First-principles data

Within r2SCAN on HSE06 geometries, a vacancy–germanium defect pair (V_Ga–Ge_Ga) in wurtzite GaN (space group P6₃mc) (charge 0, spin 1, about C1 symmetry, nucleus: Ga with 4 N at 1.92 to 1.97 Å, 4.76 Å from the atom with the most spin) (remark: the isotropic part lacks core polarization; in a test radical the isotropic part was over 25% off the all-electron value) is found to have a Fermi contact term for ⁶⁹Ga of -51.7 MHz and an anisotropic part (A∥ − a_iso)/2 of the ⁶⁹Ga hyperfine interaction of 0.51 MHz.